Computed values

Ir$_4$ScMg [F-43m]
functional: DFT (PBEsol)
DOS within ~0.2 eV of E$_F$: 0.893 states/eV per atom

Sr4MgO5 [I4/mmm]
functional: HSE06 hybrid DFT
computed VBM–CBM gap: 4.6 eV